Simulation summary

PBEsol on HSE06 geometries gives the C_O-Ta_Hf associate in hafnium oxide (Pca21, no. 29) (charge 0, spin 1/2, on the O site with 3 Hf at a mean 2.10 Å, about C1 symmetry, nucleus: O with 3 Hf at 2.14 to 2.24 Å and 1 Ta at 2.21 Å, 2.74 Å from the atom with the most spin) (remark: this charge is never the stable one; the electron may be partly the host's own) a ¹⁷O hyperfine coupling (Axx + Ayy + Azz)/3 of -17.3 MHz, an anisotropic part b of the ¹⁷O hyperfine interaction (A∥ = a_iso + 2b) of -6.28 MHz, an eQV_zz/h at the ¹⁷O nucleus of -2.13 MHz and a Voronoi spin population of the atom of 0.046 electrons.

DD-PBE0 on HSE06 geometries predicts that the Mg_Al-Zn_Al associate in α-alumina (R-3c, no. 167) (charge 0, spin 1, about C1 symmetry, nucleus: O with 3 Al at 1.86 to 1.95 Å and 1 Zn at 2.07 Å, 2.55 Å from the atom with the most spin) has a ¹⁷O hyperfine coupling (Axx + Ayy + Azz)/3 of -14.1 MHz, an anisotropic part b of the ¹⁷O hyperfine interaction (A∥ = a_iso + 2b) of -10.5 MHz and a Voronoi spin population of the atom of 0.151 electrons.

DD-PBE0 on HSE06 geometries predicts that Al on Hf's site next to interstitial H in HfZrO4 (Pc) (polar orthorhombic phase, Hf and Zr in alternate (001) planes, charge -1, spin 1/2, about C1 symmetry, nucleus: O with 2 Hf at 2.03 to 2.16 Å and 1 Zr at 2.12 Å, 3.52 Å from the atom with the most spin) (remark: this charge is never the stable one) has a ¹⁷O hyperfine coupling (Axx + Ayy + Azz)/3 of -20.1 MHz, an anisotropic part b of the ¹⁷O hyperfine interaction (A∥ = a_iso + 2b) of -3.13 MHz, an eQV_zz/h at the ¹⁷O nucleus of 1.70 MHz and a Voronoi spin population of the atom of 0.047 electrons.

PBEsol on HSE06 geometries predicts that the N_O-Nb_Zr associate in baddeleyite (zirconia) (charge -1, spin 1/2, on the O site with 4 Zr at a mean 2.21 Å, about C1 symmetry, nucleus: O with 3 Zr at 2.13 to 2.25 Å and 1 Nb at 2.28 Å, 2.28 Å from the atom with the most spin) has a ¹⁷O hyperfine coupling (Axx + Ayy + Azz)/3 of -0.51 MHz, an anisotropic part b of the ¹⁷O hyperfine interaction (A∥ = a_iso + 2b) of -2.91 MHz, an eQV_zz/h at the ¹⁷O nucleus of 0.64 MHz and a Voronoi spin population of the atom of 0.025 electrons.